Computed values

Formula, System, Functional, Remark, "Bulk-to-free-surface segregation energy of a substitutional solute, bulk MoSi2 to MoSi2 fracture surface (negative ⇒ segregation favoured) [eV]"
C substituting for Si at the coincidence interface of tetragonal MoSi2(110) with N-terminated WC-type TaN(0001), "one solute atom per 0.71 nm², matched at 4:9 surface cells, rotated by 0.1°, TaN strained by 2.8% and 2.5%", r2SCAN, "not checked against measurements; an idealized interface, with no sites tried inside the TaN; the fracture surfaces are metastable; the host has moments that may be an artifact", -3.72